alpha-quartz silicon(IV) oxide [P3_221, No. 154], N–Li defect pair (N_O–Li_i), charge +1, spin 1/2, about C1 symmetry, nucleus: Si with 3 O at 1.60 to 1.61 Å and 1 N at 1.73 Å, 1.73 Å from the atom with the most spin
functional: hybrid DFT (HSE06)
remark: the isotropic part lacks core polarization
isotropic HFCC of ²⁹Si: 34.6 MHz
anisotropic ²⁹Si hyperfine constant b (A∥ = a + 2b): -0.58 MHz

4H-carborundum, Cl–Ti defect pair (Cl_C–Ti_Si), 4H polytype, charge +1, spin 1, on the quasi-cubic site of C and the quasi-cubic site of Si, about Cs symmetry, nucleus: Si with 4 C at 1.88 to 1.90 Å, 5.68 Å from the atom with the most spin
functional: r²SCAN on HSE06 geometries
remark: the ground state is unsure; the isotropic part lacks core polarization
isotropic HFCC of ²⁹Si: -42.9 MHz
anisotropic ²⁹Si hyperfine constant b (A∥ = a + 2b): -1.02 MHz

elemental silicon, Bi–Te defect pair (Bi_Si–Te_Si), charge 0, spin 1/2, about C3v symmetry, nucleus: Si with 4 Si at 2.36 Å, 4.48 Å from the atom with the most spin, mean of 3 alike, the lower in isotropic coupling's size of 2 such
functional: DD-PBE0 on HSE06 geometries
remark: probably depends on the cell's size; the isotropic part lacks core polarization
isotropic HFCC of ²⁹Si: -14.7 MHz
anisotropic ²⁹Si hyperfine constant b (A∥ = a + 2b): -0.10 MHz

β-trisilicon tetranitride [P6_3/m, No. 176], Mg–Si defect pair (Mg_Si–Si_N), charge -2, spin 1/2, on the N site with 3 Si at a mean 1.74 Å, about Cs symmetry, nucleus: Si with 4 N at 1.69 to 1.74 Å, 4.14 Å from the atom with the most spin, mean of 2 alike
functional: PBEsol on HSE06 geometries
remark: the isotropic part lacks core polarization
isotropic HFCC of ²⁹Si: -28.1 MHz
anisotropic ²⁹Si hyperfine constant b (A∥ = a + 2b): -1.90 MHz

sinoite (disilicon dinitride oxide), B–C defect pair (B_Si–C_N), charge -1, spin 1/2, about C1 symmetry, nucleus: Si with 1 O at 1.63 Å and 3 N at 1.70 to 1.74 Å, 4.2 Å from the atom with the most spin
functional: r²SCAN on HSE06 geometries
remark: the isotropic part lacks core polarization
isotropic HFCC of ²⁹Si: -8.54 MHz
anisotropic ²⁹Si hyperfine constant b (A∥ = a + 2b): -0.73 MHz

zincblende SiGe [F-43m, No. 216], P–Sb defect pair (P_Ge–Sb_Si), an ordered alloy, charge +1, spin 1/2, about C3v symmetry, nucleus: Si with 4 Ge at 2.38 to 2.40 Å, 6.44 Å from the atom with the most spin, mean of 3 alike
functional: DD-PBE0 on HSE06 geometries
remark: rough, as it's sensitive to the k-mesh; the isotropic part lacks core polarization
isotropic HFCC of ²⁹Si: -15.4 MHz
anisotropic ²⁹Si hyperfine constant b (A∥ = a + 2b): -1.10 MHz

alpha-aluminum(III) oxide, C–Si defect pair (C_Al–Si_Al), charge -1, spin 1/2, about C1 symmetry, nucleus: Si with 3 O at 1.61 to 1.63 Å and 1 C at 1.79 Å, part of the defect, 1.79 Å from the atom with the most spin
functional: DD-PBE0 on HSE06 geometries
remark: the isotropic part lacks core polarization
isotropic HFCC of ²⁹Si: 9.41 MHz
anisotropic ²⁹Si hyperfine constant b (A∥ = a + 2b): -2.96 MHz